Simulation summary

crystal & symmetry & theory & remark & E_f [eV atom⁻¹] & measured \\
\hline
GaP & #119 & DFT (LDA) & doubtful: it includes the strain energy of another functional's geometry & 0.0 & GaP (cubic, F-43m): formation enthalpy = -102 kJ/mol, or -0.529 eV/atom \\